Calculated properties

Calculations on SnSe(010) (Cmcm) on top of LaYO3(001) (Pnma) with r²SCAN+rVV10 with HSE06 band edges yield a valence offset (film less substrate) of 2.83 eV and a conduction offset (film less substrate) of -3.03 eV. With r²SCAN+rVV10 with HSE06 band edges, we obtain for Mg2Si(110) (Fm-3m) on top of Sr2GeSe4(100) (Ama2) a valence offset (film less substrate) of 2.38 eV and a conduction offset (film less substrate) of 0.29 eV. Calculations on InOF(100) (Fddd) on top of SiGe(110) (F-43m) with r²SCAN+rVV10 with HSE06 band edges yield a valence offset (film less substrate) of -3.51 eV and a conduction offset (film less substrate) of -1.37 eV. Calculations on AlInAs2(100) (P-4m2) [zincblende (110)] on top of AlGaAs2(112) (P-4m2) [zincblende (110)], coincidence cell 4 with r²SCAN+rVV10 (remark: not checked against measurements) yield a valence offset (film less substrate) of 0.13 eV and a conduction offset (film less substrate) of -0.11 eV. With r²SCAN+rVV10 with dielectric-dependent hybrid r²SCAN band edges, we obtain for F-43m GaP(111)B on F-43m AlP(111)A, fit 3 (remark: not checked against measurements) a valence offset (film less substrate) of 0.73 eV and a conduction offset (film less substrate) of 0.48 eV. In experiments on the interface of AlP with GaP (zincblende), the valence band offset is 0.55 eV (GaP's edge is the higher). Calculations on CdSnP2(100) (I-42d) on top of InN(11-20) (P63mc) with r²SCAN+rVV10 with HSE06 band edges yield a valence offset (film less substrate) of 0.65 eV and a conduction offset (film less substrate) of 1.16 eV. With r²SCAN+rVV10, we obtain for ZnGeAs2(110) (I-42d) on top of CuGaSe2(110) (I-42d) (remark: not checked against measurements) a valence offset (film less substrate) of 0.09 eV and a conduction offset (film less substrate) of 0.11 eV. With r²SCAN+rVV10 with HSE06 band edges, we obtain for RbBr(100) (Fm-3m) on top of C(100) (Fd-3m) a valence offset (film less substrate) of -0.51 eV and a conduction offset (film less substrate) of -0.45 eV. With r²SCAN+rVV10 with HSE06 band edges, we obtain for Al2O3(100) (C2/m) on top of DyCl3(001) (Cmcm) (remark: 4f levels left out) a valence offset (film less substrate) of 0.84 eV and a conduction offset (film less substrate) of 2.70 eV. Calculations on SrWO4(101) (I41/a) on top of SrZn2As2(10-11) (P-3m1) with r²SCAN+rVV10 with HSE06 band edges yield a valence offset (film less substrate) of -4.66 eV and a conduction offset (film less substrate) of 0.20 eV. Calculations on Sr3P4(110) (Fdd2) on top of CrN(100) (Fm-3m) with r²SCAN+rVV10 with HSE06 band edges yield a valence offset (film less substrate) of 0.17 eV and a conduction offset (film less substrate) of 0.05 eV. Calculations on LaBr3(10-11) (P63/m) on top of V2Se9(110) (C2/c) with r²SCAN+rVV10 with HSE06 band edges yield a valence offset (film less substrate) of -1.57 eV and a conduction offset (film less substrate) of 1.30 eV.